[vdW-DF] Fe1 Ir2 Ni8 (No. 12), (1 1 0) facet, 3.4 Å film: magnetic moment = 0.86 μ_B/atom
[HSE06] Sc2In3GaN6 (C2/m), (100) surface, 9.6 Å film: computed E_g^dir = 0.348 eV
[PBEsol+SOC] Cl1 Eu1 H1 (No. 129): largest local magnetic moment (spin contribution) = 6.601 Bohr magnetons, maximum absolute m_orb over all atomic sites = 0.126 Bohr magnetons
[HSE06] Al3 As2 Ga2 N3 (No. 5): mass density = 4.656 g/cm3, mean nearest-neighbour (NN) spacing = 2.025 Å, a-axis lattice constant = 10.86 Å, b-axis lattice constant = 4.918 Å, c lattice constant = 7.679 Å, lattice angle β of the conventional cell = 134.2 °
[HSE06] NiBi (Cmcm), (100) surface, 3.7 Å film (remark: doubtful): density of states within about 0.2 eV of the Fermi energy = 0.352 states/eV per atom
[r2SCAN] h-TiAl2, Ru substitutional on Al (site 1 of 3), 6.25% Ru: density of states within about 0.4 eV of the Fermi energy = 0.527 states/eV per atom
[HSE03] N2S3Cl2 (P21), sheet, 3 layers: computed band gap = 2.16 eV
[r2SCAN] Tl2Cr2PbO8 (R-3m), neutral Cr-on-Tl antisite, 26-atom cell: M_tot per cell = 5 Bohr magnetons
[PBEsol] Ba2 O6 Sc1 Ti1 (No. 225): mean atomic volume = 13.4 Å3/atom
[HSE06] La5Ga4Al (P4/mmm), (101) surface, 10.9 Å film (remark: doubtful: it includes the strain energy of another functional's geometry): surface energy γ = 1.15 J m-2
[HSE06] In4N2PSb (Amm2), Sn substituting for Sb, 1 in 4: substitution energy = 0.00 eV
[PBEsol] Ag1 Si1 Sr1 (No. 194): density of states within about 0.4 eV of the Fermi energy = 0.721 states/eV per atom
[PBEsol] Eu1 Rb1 S2 (No. 166), Se substitutional on S, 1 in 14: density of states within about 0.4 eV of the Fermi energy = 1.353 states/eV per atom, electron spin polarization in an energy window around E_F = 97.20 %, M_tot per cell = 42 Bohr magnetons, largest local magnetic moment (spin contribution) = 6.350 Bohr magnetons
[HSE06] MgZn2Se2Te (Cm), (010) surface, 6.2 Å film: EA = 3.14 eV
[AM05] C4 Fe2 Lu1 Mn2 Sc1 (No. 5) (remark: doubtful: it includes the strain energy of another functional's geometry): formation energy from the elements = -0.37 eV/atom
[BLYP] L12 CrPt3 (Pm-3m), In substituting for Cr, 1 in 8: density of states within about 0.4 eV of the Fermi energy = 1.127 states/eV per atom, electron spin polarization in an energy window around E_F = 52.13 %, largest local magnetic moment (spin contribution) = 2.988 Bohr magnetons
[PBEsol] B1 C1 Co5 Ga1 (No. 44): bulk modulus K = 245 GPa
[PBEsol] Cu2 Fe1 Pt1 (No. 99), (1 1 0) facet, 3.8 Å film: E_vac − E_F = 5.05 eV
[r2SCAN] Ag1 Al1 Y1 (No. 189): formation energy from the elements = -0.46 eV/atom
[HSE12s] orthorhombic AgInSe2: computed band gap = 1.23 eV; vs measured: AgInSe2 (chalcopyrite, I-42d): band gap = 1.23 eV
[PBEsol+DMFT] TaRh3 (P63/mmc): maximum dynamically screened moment of a d shell in the paramagnetic state = 0.071 Bohr magnetons, maximum short-time (τ = 0) d-shell moment = 1.264 Bohr magnetons, ratio of the quasiparticle effective mass to the band mass = 1.124
[r2SCAN+D3(BJ)-ATM] C4 Nb3 Ta5 (No. 8), neutral Nb vacancy (site 1 of 3), 36-atom cell: density of states within about 0.4 eV of the Fermi energy = 0.365 states/eV per atom
[HLE16] MnPbTeO6 (P312), (11-20) surface, 10.2 Å film (remark: not the ground state): EA = 7.55 eV
[r2SCAN+SOC] B2 C1 S3 Zr6 (No. 2), neutral interstitial H atom, 36-atom cell, from the pure elements (remark: doubtful: it includes the strain energy of another functional's geometry): energy of formation = 0.23 eV